Computed values

[r2SCAN] Sr2ScAgF8 (I4/mmm): formation energy from the elements = -3.7 eV per atom